Relaxed structures from a DFT study of these cases:
- N on O's site with added H near the interface of amorphous HfO2 on amorphous In2O3
- N on O's site near the interface of amorphous HfO2 on amorphous In2O3

They can include metastable forms and reference structures, such as a clean host or a free molecule. Learned potentials proposed many of the starting structures, and made any amorphous part.

A periodic cell (HHf40In52NO157, charge +6), relaxed in r2SCAN:
251
Lattice="11 0 0 0 11 0 0 0 26.2338" pbc="T T T"
O 7.641 3.631 0.046
Hf 5.99 5.167 0.335
O 4.254 6.221 0.336
In 2.21 5.496 0.387
O 9.7 7.108 0.419
Hf 7.796 8.068 0.356
O 5.835 9.309 0.42
O 10.56 4.37 0.539
O 1.038 0.854 0.636
In 9.741 0.115 0.708
O 7.683 0.873 0.764
O 2.595 3.548 1.083
In 4.039 8.129 1.073
O 2.49 9.562 1.167
In 5.756 0.232 1.526
In 0.609 2.828 1.613
O 7.384 6.438 1.579
O 3.814 1.228 1.722
In 0.476 8.352 1.683
O 8.597 9.417 1.69
O 2.083 6.963 1.931
In 7.967 2.659 2.037
In 9.759 5.552 2.081
O 9.866 1.712 2.154
O 5.498 4.588 2.195
In 2.145 0.191 2.484
O 6.121 2.038 2.708
In 4.128 3.127 2.796
O 0.572 4.512 3.049
O 4.727 7.621 3.017
O 8.438 4.339 3.225
O 10.665 7.106 3.246
O 0.524 10.001 3.22
In 6.26 6.2 3.319
O 1.277 1.804 3.529
O 5.763 10.28 3.522
In 7.797 9.627 3.582
In 1.834 6.147 3.779
O 8.196 0.692 4.104
In 10.289 0.923 4.161
O 3.202 4.491 4.319
O 7.489 7.627 4.371
In 6.223 1.133 4.639
In 4.365 8.918 4.572
O 4.333 2.166 4.721
In 1.232 3.495 4.842
O 2.932 10.509 4.841
O 9.41 9.519 4.906
In 9.593 7.483 4.952
O 2.467 7.788 5.074
O 6.337 5.17 5.165
In 1.087 9.502 5.226
O 10.201 2.789 5.328
In 8.393 3.909 5.309
O 1.063 5.548 5.752
In 4.829 3.895 5.888
O 6.841 2.695 6.039
O 8.985 5.851 6.024
O 0.082 0.22 6.13
In 3.358 1.038 6.227
O 5.065 8.004 6.311
O 5.475 0.106 6.44
In 6.853 6.782 6.371
O 1.773 2.505 6.689
O 10.991 8.489 6.721
In 2.732 6.588 6.839
In 9.314 10.056 6.943
O 7.759 8.528 7.24
In 10.642 5.435 7.288
In 10.72 1.979 7.361
O 4.269 5.298 7.383
O 4.348 2.429 7.529
In 5.803 9.42 7.734
In 6.44 1.584 7.817
O 9.638 3.718 7.843
O 8.89 0.9 7.87
O 1.588 5.16 8.329
O 7.365 5.737 8.387
O 2.341 7.955 8.412
O 2.959 10.992 8.413
In 2.769 3.414 8.532
O 10.31 6.866 8.804
In 0.398 8.722 8.825
N 3.848 10.221 8.863
In 8.253 7.572 9.09
O 5.664 7.816 9.117
O 6.588 10.883 9.095
In 5.441 5.566 9.217
O 9.452 9.476 9.189
O 6.528 3.058 9.264
H 2.776 7.715 9.272
O 1.152 2.18 9.422
In 8.408 3.955 9.558
In 8.456 0.223 9.994
O 4.035 4.226 10.09
In 0.771 5.821 10.081
O 3.841 10.083 10.095
O 1.071 9.808 10.521
In 2.022 0.627 10.615
O 10.092 4.691 10.58
O 9.198 2.052 10.674
O 3.07 7.33 10.953
In 5.101 8.206 11.049
In 5.406 2.764 11.089
O 7.786 7.589 11.085
In 0.1 2.926 11.174
O 3.612 1.657 11.378
O 5.469 6.154 11.364
O 7.323 4.236 11.489
O 0.182 7.193 11.504
O 1.558 4.688 11.704
In 3.561 5.408 11.941
O 6.683 1.318 11.976
O 8.686 10.323 12.019
In 9.434 8.318 12.06
In 1.724 8.498 12.067
O 0.993 1.401 12.463
In 7.265 6.048 12.546
In 8.219 2.702 12.563
O 5.648 8.894 12.901
O 10.164 3.576 13.047
O 4.556 3.716 12.997
In 10.842 5.509 12.961
In 6.796 10.59 13.118
In 2.9 2.38 13.242
O 9.145 6.719 13.413
O 0.047 9.004 13.362
O 3.064 9.091 13.486
In 10.074 10.807 13.632
O 3.628 6.18 13.944
O 9.134 1.551 14.094
O 7.142 3.39 14.327
O 1.565 3.741 14.267
O 6.297 6.064 14.411
O 3.632 0.994 14.609
Hf 0.008 2.582 14.727
O 0.597 6.308 14.749
Hf 4.452 8.047 14.664
O 8.825 9.311 14.678
In 2.19 10.436 14.814
Hf 5.38 4.227 14.865
O 6.812 0.341 15.082
O 0.442 0.529 15.103
Hf 10.385 7.961 15.284
Hf 2.337 5.467 15.469
O 6.216 8.45 15.537
O 1.171 8.803 15.715
Hf 7.884 2.138 15.782
O 9.609 3.552 15.781
O 3.567 3.847 15.857
O 3.813 9.691 16.054
O 9.076 6.446 16.233
Hf 4.865 0.587 16.251
O 3.36 7.124 16.253
O 5.849 2.526 16.369
Hf 7.061 6.822 16.381
Hf 8.002 9.95 16.474
O 9.114 0.7 16.624
O 0.847 2.39 16.666
O 5.729 5.275 16.674
O 9.907 9.095 16.979
Hf 9.297 4.72 17.387
O 1.737 5.014 17.356
Hf 2.314 8.501 17.365
Hf 0.044 0.755 17.52
O 6.261 10.733 17.473
O 3.568 1.112 17.64
O 8.001 3.158 17.621
Hf 2.527 3.091 17.688
O 7.499 8.328 17.662
O 1.391 10.316 17.959
Hf 6.209 3.947 18.073
O 0.725 7.417 18.086
O 7.577 5.603 18.277
O 4.353 3.411 18.567
O 10.584 4.441 18.815
O 8.522 10.217 18.885
O 1.454 1.63 19.007
Hf 10.099 8.579 18.977
O 10.014 1.537 19.101
Hf 6.566 9.646 19.145
O 3.195 9.014 19.172
Hf 1.22 5.782 19.347
Hf 2.895 0.104 19.425
O 5.811 7.846 19.466
O 2.098 3.853 19.648
O 3.149 6.223 19.579
O 9.013 7.22 19.899
O 4.962 10.728 19.91
O 6.117 4.397 20.131
Hf 0.193 2.901 20.184
Hf 7.115 6.372 20.244
O 10.546 9.94 20.369
Hf 8.924 0.513 20.503
Hf 4.015 7.629 20.529
Hf 4.084 3.633 20.553
O 0.448 7.448 20.58
O 7.218 1.76 20.677
O 3.657 1.664 20.841
O 7.183 10.198 21.118
O 0.274 4.881 21.213
O 8.426 5.085 21.287
O 1.966 10.691 21.261
O 9.576 2.421 21.446
Hf 5.627 0.734 21.549
O 5.457 6.566 21.495
Hf 9.888 6.489 21.846
Hf 0.859 9.062 21.797
Hf 7.455 3.461 21.893
O 1.094 2.402 22.004
O 3.185 4.658 22.003
O 7.795 7.516 22.053
O 2.763 8.06 22.056
O 5.379 2.823 22.202
O 9.315 0.055 22.465
O 10.017 8.445 22.681
Hf 2.529 1.051 22.819
O 4.294 10.881 22.788
Hf 1.34 4.378 23.004
Hf 8.072 9.462 22.952
O 0.72 6.437 23.188
Hf 10.266 1.687 23.344
O 6.476 4.764 23.285
Hf 6.39 6.804 23.401
O 6.815 0.313 23.609
Hf 4.451 4.342 23.644
O 8.273 2.872 23.667
O 6.159 8.84 23.653
O 2.99 2.78 23.842
O 4.467 6.425 23.824
O 0.863 0.509 23.858
O 9.314 6.145 23.919
O 1.149 8.957 23.89
Hf 2.607 7.277 23.994
O 10.883 3.52 24.082
O 2.515 5.157 24.527
Hf 5.036 10.256 24.595
Hf 10.497 7.716 24.732
O 3.177 0.413 24.895
O 8.62 8.837 24.865
O 9.348 1.093 25.102
Hf 7.379 1.664 25.11
In 9.273 4.434 25.092
O 3.494 8.864 25.055
O 6.839 6.626 25.395
O 4.991 3.721 25.508
Hf 1.704 10.194 25.477
O 5.476 0.984 25.711
O 1.29 7.2 25.692
In 3.552 2.176 25.949
O 10.883 9.475 26.228

A periodic cell (HHf40In52NO157, charge +6), relaxed in r2SCAN:
251
Lattice="11 0 0 0 11 0 0 0 26.2338" pbc="T T T"
O 7.628 3.603 0.059
O 4.251 6.214 0.333
Hf 5.988 5.135 0.355
In 2.209 5.496 0.399
O 9.697 7.097 0.41
Hf 7.799 8.042 0.354
O 5.821 9.3 0.421
O 10.546 4.372 0.545
O 1.051 0.843 0.603
In 9.721 0.088 0.682
O 7.658 0.845 0.761
O 2.576 3.543 1.079
In 4.034 8.118 1.078
O 2.471 9.538 1.165
In 5.706 0.232 1.506
In 0.594 2.82 1.605
O 7.407 6.409 1.594
O 3.77 1.216 1.698
In 0.458 8.32 1.671
O 8.596 9.397 1.679
O 2.071 6.947 1.955
O 9.889 1.667 2.114
In 7.965 2.564 2.109
In 9.72 5.524 2.103
O 5.46 4.606 2.209
In 2.115 0.175 2.465
O 6.043 2.047 2.661
In 4.089 3.129 2.781
O 0.541 4.496 3.047
O 4.728 7.628 3.02
O 8.415 4.288 3.239
O 10.627 7.106 3.242
O 0.504 9.978 3.232
In 6.253 6.203 3.326
O 1.252 1.774 3.523
In 7.728 9.667 3.528
O 5.71 10.295 3.515
In 1.794 6.14 3.807
O 8.137 0.813 3.928
In 10.257 0.855 4.145
O 3.163 4.48 4.308
O 7.468 7.67 4.361
In 6.179 1.154 4.611
In 4.358 8.89 4.598
O 4.299 2.174 4.712
In 1.201 3.471 4.831
O 2.936 10.492 4.849
In 9.564 7.574 4.934
O 9.293 9.66 4.879
O 2.462 7.77 5.12
O 6.288 5.2 5.176
In 1.108 9.493 5.226
O 10.182 2.719 5.306
In 8.398 3.893 5.329
O 0.997 5.526 5.736
In 4.786 3.921 5.865
O 6.811 2.704 6.002
O 8.946 5.876 5.962
O 0.078 0.169 6.196
In 3.354 1.033 6.218
O 5.095 8.015 6.335
O 5.478 0.107 6.433
In 6.88 6.798 6.363
O 10.872 8.421 6.565
O 1.769 2.472 6.656
In 2.583 6.577 6.926
In 9.252 10.106 6.939
In 10.715 1.982 7.343
In 10.559 5.443 7.279
O 7.764 8.563 7.273
O 4.156 5.267 7.405
O 4.359 2.411 7.521
In 5.791 9.431 7.749
In 6.458 1.598 7.79
O 9.552 3.701 7.754
O 8.828 0.939 7.86
O 1.457 5.008 8.278
O 7.325 5.755 8.375
O 2.885 10.887 8.385
In 2.804 3.445 8.477
O 2.05 7.668 8.621
In 0.308 8.666 8.674
O 10.18 6.865 8.764
N 3.751 10.102 8.849
In 8.194 7.591 9.118
O 6.55 10.894 9.105
In 5.398 5.615 9.194
O 5.684 7.843 9.162
O 9.515 9.566 9.232
O 6.609 3.044 9.255
O 1.229 2.18 9.389
In 8.467 4.009 9.551
In 8.382 0.316 10.031
In 0.977 6.028 9.983
O 4.056 4.224 10.09
O 3.738 9.996 10.087
O 10.214 4.779 10.503
In 2.194 0.745 10.588
O 9.291 2.096 10.644
O 1.035 9.938 10.586
H 0.136 10.224 10.813
In 5.495 2.808 11.059
In 0.196 3.021 11.102
O 7.761 7.632 11.116
In 5.08 8.191 11.099
O 3.113 7.332 11.228
O 3.831 1.574 11.432
O 5.509 6.135 11.367
O 0.17 7.31 11.414
O 7.394 4.25 11.475
O 1.609 4.803 11.65
O 6.814 1.31 11.868
In 3.618 5.397 12.003
In 9.412 8.334 12.085
O 8.722 10.347 12.053
In 1.719 8.468 12.199
O 1.157 1.516 12.356
In 8.307 2.724 12.538
In 7.304 6.048 12.543
In 10.882 5.551 12.835
O 5.654 8.912 12.946
O 10.236 3.605 13.01
O 4.614 3.708 12.991
In 6.756 10.636 13.085
In 2.983 2.364 13.246
O 9.198 6.707 13.397
O 0.028 9.026 13.388
O 3.076 9.13 13.557
In 9.972 10.76 13.804
O 9.176 1.593 14.084
O 3.827 6.102 14.064
O 7.133 3.343 14.288
O 1.633 3.749 14.25
O 6.494 6.01 14.46
O 3.682 0.99 14.631
O 0.687 6.345 14.642
Hf 0.051 2.624 14.701
Hf 4.451 8.083 14.739
O 8.801 9.218 14.723
Hf 5.406 4.268 14.865
In 2.212 10.467 14.886
O 0.473 0.568 15.045
O 6.845 0.334 15.073
Hf 10.423 7.923 15.301
Hf 2.367 5.457 15.475
O 6.202 8.419 15.62
O 1.184 8.806 15.725
Hf 7.904 2.155 15.762
O 9.634 3.568 15.764
O 3.595 3.844 15.884
O 3.831 9.704 16.107
Hf 4.893 0.609 16.277
O 9.153 6.444 16.265
O 3.332 7.143 16.278
O 5.876 2.533 16.377
Hf 7.11 6.802 16.399
Hf 8.02 9.951 16.508
O 9.143 0.699 16.582
O 0.866 2.386 16.659
O 5.733 5.295 16.692
O 9.96 9.159 16.978
O 1.719 5.014 17.342
Hf 9.328 4.703 17.395
Hf 2.295 8.497 17.402
Hf 0.055 0.761 17.526
O 6.274 10.712 17.477
O 8.02 3.154 17.61
O 3.593 1.135 17.655
Hf 2.539 3.099 17.692
O 7.605 8.311 17.695
O 1.446 10.355 17.919
Hf 6.222 3.947 18.073
O 0.691 7.419 18.091
O 7.603 5.592 18.274
O 4.364 3.425 18.575
O 10.596 4.427 18.832
O 8.509 10.248 18.872
O 1.46 1.636 19.01
Hf 10.039 8.568 18.956
O 10.022 1.536 19.1
O 3.18 9.022 19.199
Hf 6.565 9.636 19.16
Hf 2.905 0.111 19.429
Hf 1.212 5.783 19.363
O 5.811 7.83 19.44
O 3.135 6.248 19.555
O 2.108 3.861 19.651
O 9.005 7.199 19.923
O 4.971 10.722 19.914
O 6.127 4.391 20.134
Hf 0.205 2.894 20.195
Hf 7.113 6.36 20.255
O 10.538 9.918 20.337
Hf 8.925 0.516 20.503
Hf 4.014 7.628 20.531
Hf 4.092 3.622 20.562
O 0.444 7.424 20.591
O 7.218 1.751 20.677
O 3.658 1.657 20.845
O 7.19 10.183 21.115
O 0.278 4.867 21.223
O 8.426 5.071 21.293
O 1.949 10.691 21.254
O 9.577 2.41 21.447
O 5.456 6.572 21.494
Hf 5.634 0.724 21.568
Hf 0.85 9.051 21.784
Hf 7.453 3.45 21.901
Hf 9.885 6.473 21.855
O 1.096 2.396 22.008
O 3.187 4.652 22.004
O 7.788 7.503 22.062
O 2.754 8.048 22.053
O 5.379 2.81 22.208
O 9.32 0.04 22.456
O 10.012 8.435 22.676
Hf 2.521 1.035 22.819
O 4.282 10.855 22.774
Hf 1.339 4.363 23.017
Hf 8.073 9.451 22.952
O 0.711 6.421 23.203
O 6.466 4.757 23.282
Hf 10.255 1.677 23.35
Hf 6.387 6.796 23.415
O 6.799 0.318 23.589
O 8.268 2.866 23.671
Hf 4.445 4.338 23.654
O 6.159 8.833 23.654
O 2.977 2.774 23.841
O 4.462 6.42 23.82
O 0.852 0.5 23.855
O 9.302 6.132 23.924
O 1.143 8.947 23.882
Hf 2.601 7.27 23.995
O 10.877 3.508 24.089
O 2.514 5.15 24.534
Hf 5.027 10.245 24.587
Hf 10.494 7.702 24.731
O 3.169 0.399 24.874
O 8.613 8.821 24.863
O 9.324 1.074 25.091
Hf 7.36 1.67 25.125
In 9.261 4.423 25.106
O 3.489 8.855 25.051
O 6.826 6.605 25.408
O 4.979 3.707 25.515
Hf 1.697 10.182 25.475
O 5.457 0.977 25.694
O 1.29 7.2 25.7
In 3.519 2.163 25.941
O 10.875 9.46 26.22

A periodic cell (HHf40In52NO157, charge +5, net moment 1 μB), relaxed in r2SCAN:
251
Lattice="11 0 0 0 11 0 0 0 26.2338" pbc="T T T"
O 10.908 9.438 0
Hf 6.006 5.149 0.319
O 4.332 6.26 0.314
Hf 7.822 8.028 0.336
In 2.371 5.505 0.383
O 9.691 7.021 0.355
O 5.862 9.305 0.404
O 1.046 0.852 0.623
In 9.755 0.065 0.686
O 7.75 0.874 0.708
O 10.022 4.011 0.721
O 2.569 3.527 1.041
In 4.125 8.143 1.103
O 2.566 9.578 1.134
In 5.922 0.186 1.563
In 0.589 2.795 1.586
O 7.423 6.362 1.556
O 3.952 1.225 1.739
In 0.607 8.325 1.654
O 8.564 9.389 1.697
In 8.076 2.791 1.885
O 2.258 6.98 1.929
In 9.735 5.574 2.108
O 9.815 1.583 2.23
O 5.522 4.494 2.183
In 2.237 0.2 2.464
O 6.411 1.918 2.805
In 4.203 3.038 2.848
O 0.604 4.519 2.931
O 4.9 7.543 3.001
O 0.576 10.018 3.1
O 10.773 7.071 3.156
O 8.399 4.358 3.296
O 1.359 1.847 3.446
In 6.404 6.033 3.365
O 5.989 10.168 3.552
In 1.965 6.12 3.744
In 8.019 9.297 3.687
In 10.386 0.888 4.095
O 3.169 4.431 4.305
O 7.667 7.376 4.406
In 4.443 8.885 4.48
In 6.351 1.011 4.7
O 3.028 10.499 4.651
O 8.366 0.173 4.843
O 4.457 2.174 4.75
In 1.158 3.518 4.801
O 9.767 9.013 4.862
O 2.62 7.741 5.044
In 1.171 9.449 5.082
In 10.204 7.052 5.197
O 10.242 2.697 5.269
O 6.336 5.104 5.278
In 8.421 3.758 5.372
O 0.839 5.627 5.6
O 0.182 0.153 5.882
In 4.651 4.066 5.894
O 6.948 2.522 6.065
In 3.383 1 6.18
O 9.065 5.625 6.152
O 5.304 7.982 6.251
In 7.184 6.711 6.381
O 5.405 0.086 6.451
O 1.803 2.461 6.604
H 4.718 7.253 6.597
In 9.247 10.106 6.555
O 0.461 8.313 6.696
In 2.159 6.744 7.009
O 4.128 5.71 7.258
O 7.873 8.586 7.28
In 10.921 1.763 7.38
O 4.303 2.601 7.457
O 9.359 3.205 7.741
In 6.229 1.692 7.826
In 10.344 5.054 7.775
In 5.932 9.493 7.793
O 1.418 4.99 8.192
O 2.993 10.922 8.223
O 10.065 0.026 8.257
O 7.31 5.691 8.386
In 2.7 3.4 8.559
O 10.148 6.922 8.667
N 3.928 10.03 8.678
O 7.069 0.033 8.763
In 0.237 8.9 8.814
O 1.931 7.639 8.879
O 5.804 7.883 9.148
In 5.323 5.675 9.153
In 8.161 7.515 9.225
O 6.396 3.067 9.326
O 1.174 2.126 9.374
In 8.324 3.798 9.598
O 9.415 9.117 9.919
In 8.746 0.111 10.029
O 3.95 4.304 10.02
O 10.254 4.6 10.008
In 0.988 6.096 9.996
O 3.974 10.063 10.012
In 2.266 0.519 10.289
O 0.986 9.983 10.579
O 9.206 2.038 10.692
In 5.301 2.84 11.13
In 0.144 2.989 11.126
In 5.049 8.214 11.086
O 7.62 7.613 11.24
O 3.474 1.763 11.34
O 5.442 6.116 11.325
O 3.103 7.376 11.332
O 7.398 4.293 11.478
O 0.163 7.201 11.538
O 1.533 4.754 11.598
O 6.544 1.41 12.034
In 3.54 5.45 12.011
In 9.397 8.401 11.98
In 1.653 8.638 12.052
O 8.582 10.441 12.136
In 8.167 2.709 12.554
In 7.295 6.068 12.587
O 0.829 1.652 12.742
O 10.09 3.738 12.916
O 4.478 3.738 12.99
In 10.919 5.613 12.985
O 5.547 8.954 12.973
In 6.693 10.655 13.126
In 2.805 2.424 13.24
O 10.972 9.092 13.361
O 9.207 6.833 13.45
O 2.96 9.165 13.56
In 9.983 10.865 13.695
O 9.104 1.662 14.099
O 3.815 6.114 14.107
O 1.51 3.933 14.242
O 7.028 3.424 14.286
O 6.468 6.061 14.479
O 3.56 1.075 14.631
Hf 10.992 2.668 14.626
Hf 4.372 8.163 14.71
O 8.723 9.361 14.716
O 0.634 6.431 14.767
Hf 5.31 4.347 14.859
In 2.107 10.523 14.853
O 6.752 0.418 15.1
O 0.343 0.584 15.178
Hf 10.326 8.023 15.236
Hf 2.317 5.532 15.518
O 9.566 3.658 15.716
O 6.116 8.477 15.656
O 1.101 8.869 15.722
Hf 7.838 2.245 15.756
O 3.506 3.875 15.883
O 3.757 9.786 16.076
Hf 4.822 0.657 16.248
O 9.092 6.538 16.275
O 3.269 7.224 16.284
O 5.811 2.605 16.394
Hf 7.04 6.871 16.397
Hf 7.963 10.053 16.486
O 9.032 0.804 16.622
O 0.807 2.475 16.618
O 5.645 5.366 16.689
O 9.923 9.303 16.948
Hf -0.001 0.806 17.449
Hf 9.294 4.774 17.357
O 1.691 5.08 17.385
Hf 2.198 8.56 17.378
O 6.176 10.738 17.479
O 7.976 3.243 17.597
O 3.561 1.194 17.67
Hf 2.478 3.138 17.678
O 7.632 8.381 17.703
O 1.412 10.429 17.901
Hf 6.161 4.008 18.046
O 0.614 7.487 18.125
O 7.54 5.656 18.253
O 4.303 3.499 18.566
O 10.546 4.473 18.827
Hf 9.91 8.619 18.875
O 8.439 10.325 18.868
O 1.409 1.685 18.978
O 9.984 1.565 19.087
Hf 6.514 9.675 19.14
O 3.114 9.055 19.188
Hf 2.848 0.15 19.4
Hf 1.169 5.825 19.37
O 5.777 7.852 19.396
O 3.103 6.263 19.583
O 2.056 3.89 19.666
O 8.989 7.2 19.908
O 4.914 10.729 19.928
O 6.092 4.418 20.128
Hf 0.157 2.929 20.168
Hf 7.085 6.387 20.225
O 10.48 9.902 20.301
Hf 8.902 0.547 20.485
Hf 4.042 3.659 20.543
Hf 3.982 7.675 20.5
O 0.446 7.409 20.646
O 7.186 1.768 20.665
O 3.619 1.69 20.838
O 7.155 10.2 21.116
O 0.23 4.877 21.245
O 1.901 10.728 21.241
O 8.388 5.096 21.275
O 9.544 2.441 21.436
Hf 5.604 0.741 21.549
O 5.437 6.623 21.478
Hf 9.863 6.491 21.831
Hf 0.812 9.073 21.757
Hf 7.425 3.471 21.871
O 1.048 2.412 22.015
O 3.152 4.685 22.002
O 7.776 7.537 22.045
O 2.74 8.085 22.046
O 5.355 2.831 22.199
O 9.327 0.058 22.441
O 10.002 8.446 22.677
Hf 2.513 1.064 22.802
O 4.269 10.884 22.784
Hf 8.071 9.464 22.934
Hf 1.315 4.377 23.021
O 0.696 6.428 23.236
Hf 10.268 1.7 23.324
O 6.457 4.771 23.278
Hf 6.372 6.815 23.383
O 6.795 0.317 23.563
O 8.272 2.867 23.639
Hf 4.428 4.35 23.627
O 6.17 8.846 23.674
O 2.964 2.789 23.82
O 4.451 6.442 23.807
O 0.865 0.509 23.857
O 9.282 6.134 23.897
O 1.13 8.949 23.883
Hf 2.593 7.29 23.969
O 10.874 3.528 24.143
O 2.515 5.17 24.522
Hf 5.029 10.26 24.593
Hf 10.503 7.689 24.722
O 3.184 0.431 24.9
O 8.633 8.837 24.868
O 3.486 8.877 25.016
O 9.369 1.066 25.067
Hf 7.393 1.628 25.066
In 9.186 4.428 25.055
O 6.848 6.61 25.377
Hf 1.709 10.197 25.447
O 4.901 3.769 25.505
O 5.507 0.967 25.719
O 1.299 7.178 25.733
In 3.582 2.166 25.956
O 7.48 3.581 26.161

A periodic cell (HHf40In52NO157, charge +6), relaxed in r2SCAN:
251
Lattice="11 0 0 0 11 0 0 0 26.2338" pbc="T T T"
O 9.62 6.938 0.236
Hf 5.988 5.126 0.302
O 4.323 6.254 0.302
Hf 7.786 8.023 0.299
In 2.364 5.503 0.372
O 5.86 9.283 0.391
O 1.042 0.817 0.618
In 9.752 0.034 0.672
O 7.754 0.828 0.684
O 9.991 3.926 0.671
O 2.557 3.517 1.034
In 4.134 8.124 1.132
O 2.56 9.554 1.128
O 7.41 6.343 1.532
In 5.921 0.183 1.567
In 0.577 2.754 1.562
In 0.649 8.341 1.628
O 3.946 1.221 1.731
O 8.589 9.325 1.698
In 8.094 2.77 1.868
In 9.676 5.549 1.945
O 2.259 6.959 1.932
O 9.817 1.55 2.222
O 5.491 4.454 2.16
In 2.239 0.156 2.479
O 6.489 1.872 2.817
In 4.075 3.078 2.797
O 0.551 4.509 2.885
O 10.688 7.053 2.994
O 4.936 7.524 3.005
O 0.526 9.998 3.108
O 8.375 4.399 3.275
In 6.396 5.987 3.336
O 1.376 1.838 3.439
O 6.002 10.138 3.525
In 1.868 6.101 3.734
In 8.033 9.279 3.678
In 10.392 0.852 4.084
O 3.073 4.421 4.311
O 7.725 7.349 4.38
In 4.456 8.825 4.531
O 3 10.443 4.55
In 6.365 0.958 4.688
O 4.478 2.195 4.659
O 8.395 0.032 4.841
In 1.051 3.524 4.762
In 9.863 6.824 4.874
O 2.564 7.664 4.989
O 9.946 8.829 5.098
In 1.12 9.37 5.116
O 10.155 2.675 5.206
In 8.338 3.735 5.348
O 6.254 5.1 5.254
O 0.604 5.657 5.585
O 0.141 0.143 5.889
In 4.598 4.022 5.856
In 3.318 1.036 5.957
O 6.949 2.446 6.079
O 8.841 5.611 6.175
O 5.281 8.073 6.271
O 5.374 0.092 6.424
In 6.957 6.771 6.388
O 1.751 2.516 6.537
In 9.242 10.078 6.604
In 2.323 6.824 7.029
O 1.131 8.618 7.047
O 7.852 8.588 7.346
In 10.934 1.76 7.389
O 4.218 2.494 7.404
O 3.982 5.422 7.382
In 10.399 5.145 7.517
O 9.448 3.29 7.717
In 6.134 1.627 7.821
In 5.841 9.457 7.765
N 2.985 10.765 7.907
O 1.389 5.112 8.151
O 9.944 0.108 8.283
O 1.877 0.096 8.38
O 7.254 5.787 8.42
In 2.727 3.541 8.459
O 10.284 7.006 8.551
O 3.815 10.317 8.709
In 0.371 9.033 8.931
O 6.894 10.976 8.878
O 2.095 7.543 9.147
O 6.36 3.092 9.233
In 5.282 5.699 9.167
In 8.308 7.516 9.164
O 5.487 7.93 9.178
O 1.185 2.328 9.409
In 8.291 3.82 9.48
H 2.749 7.638 9.911
In 8.642 0.11 10.047
In 0.763 6.05 9.969
O 9.492 9.142 9.963
O 3.929 4.301 10.064
O 10.106 4.717 10.054
O 9.19 2.051 10.637
In 1.978 0.754 10.659
O 1.13 9.925 10.727
In 5.332 2.878 11.094
In 0.071 3.111 11.075
O 7.595 7.596 11.156
In 5.332 8.13 11.214
O 3.66 1.593 11.4
O 7.373 4.235 11.415
O 5.468 6.042 11.373
O 3.257 7.519 11.355
O 1.5 4.84 11.599
O 0.178 7.238 11.56
O 6.578 1.426 11.989
In 3.515 5.481 11.989
In 9.371 8.384 12.002
In 1.677 8.576 12.219
O 8.537 10.404 12.176
O 1.001 1.666 12.453
In 8.196 2.701 12.51
In 7.326 5.974 12.567
O 10.113 3.716 12.92
O 4.494 3.763 12.975
In 10.912 5.615 12.999
O 5.607 8.97 13.064
In 6.634 10.733 13.135
In 2.885 2.422 13.248
O 9.154 6.752 13.372
O 10.926 9.039 13.436
O 3.003 9.15 13.656
In 9.88 10.786 13.801
O 9.119 1.66 14.065
O 3.787 6.122 14.086
O 1.521 3.885 14.23
O 7.066 3.479 14.262
O 6.432 6.13 14.454
O 3.606 1.065 14.646
Hf 10.99 2.66 14.639
Hf 5.32 4.377 14.842
O 0.642 6.435 14.757
Hf 4.414 8.132 14.771
O 8.717 9.267 14.807
In 2.159 10.53 14.933
O 0.384 0.593 15.046
O 6.781 0.429 15.115
Hf 10.386 8.035 15.323
Hf 2.321 5.517 15.514
Hf 7.843 2.265 15.729
O 9.603 3.659 15.709
O 6.128 8.49 15.759
O 1.153 8.862 15.753
O 3.523 3.883 15.864
O 3.796 9.775 16.135
Hf 4.846 0.659 16.279
O 9.139 6.534 16.278
O 3.286 7.192 16.305
O 5.826 2.616 16.367
Hf 7.085 6.879 16.396
Hf 7.978 10.073 16.54
O 9.064 0.826 16.57
O 0.816 2.41 16.606
O 5.677 5.378 16.669
O 10.006 9.429 16.988
Hf 9.31 4.766 17.362
O 1.66 5.051 17.36
Hf 2.235 8.531 17.425
Hf 10.997 0.757 17.471
O 6.199 10.745 17.501
O 7.986 3.24 17.573
O 3.584 1.212 17.681
Hf 2.474 3.122 17.678
O 7.739 8.369 17.729
O 1.483 10.431 17.874
Hf 6.167 4.009 18.028
O 0.592 7.478 18.095
O 7.559 5.65 18.237
O 4.301 3.524 18.543
O 10.546 4.451 18.828
Hf 9.895 8.612 18.873
O 8.426 10.351 18.857
O 1.414 1.671 18.977
O 9.995 1.546 19.078
O 3.125 9.055 19.218
Hf 6.512 9.671 19.166
Hf 2.861 0.147 19.409
Hf 1.159 5.813 19.362
O 5.784 7.842 19.377
O 3.084 6.289 19.52
O 2.061 3.885 19.65
O 8.999 7.173 19.905
O 4.924 10.73 19.93
O 6.102 4.401 20.107
Hf 0.165 2.913 20.168
Hf 7.091 6.373 20.212
O 10.475 9.894 20.283
Hf 8.898 0.55 20.486
Hf 4.05 3.646 20.53
Hf 3.983 7.648 20.5
O 0.453 7.402 20.625
O 7.184 1.76 20.659
O 3.62 1.685 20.833
O 7.159 10.194 21.112
O 0.237 4.869 21.229
O 1.896 10.722 21.233
O 8.386 5.081 21.259
O 9.545 2.431 21.423
O 5.435 6.589 21.456
Hf 5.606 0.738 21.562
Hf 0.813 9.061 21.745
Hf 9.861 6.475 21.81
Hf 7.423 3.461 21.861
O 1.049 2.402 22.006
O 3.154 4.679 21.978
O 7.759 7.536 22.016
O 2.737 8.064 22.035
O 5.353 2.825 22.187
O 9.327 0.047 22.432
O 9.995 8.434 22.653
Hf 2.511 1.055 22.798
O 4.261 10.87 22.776
Hf 8.069 9.452 22.92
Hf 1.314 4.367 23.012
O 0.685 6.416 23.229
Hf 10.266 1.689 23.32
O 6.455 4.757 23.271
Hf 6.372 6.801 23.365
O 6.784 0.312 23.543
O 8.268 2.848 23.625
Hf 4.422 4.344 23.611
O 6.165 8.833 23.662
O 2.958 2.784 23.808
O 9.251 6.12 23.84
O 4.448 6.435 23.785
O 0.862 0.5 23.852
O 1.126 8.938 23.864
Hf 2.588 7.283 23.964
O 10.864 3.527 24.121
O 2.513 5.164 24.511
Hf 5.021 10.24 24.587
Hf 10.486 7.669 24.693
O 3.178 0.42 24.888
O 8.623 8.837 24.85
In 9.155 4.42 25.008
O 3.474 8.87 25.005
O 9.372 1.054 25.056
Hf 7.391 1.607 25.059
O 6.827 6.592 25.358
Hf 1.7 10.187 25.429
O 4.883 3.756 25.49
O 5.505 0.946 25.714
O 1.28 7.166 25.73
In 3.589 2.145 25.948
O 7.461 3.56 26.145
O 10.895 9.406 26.209
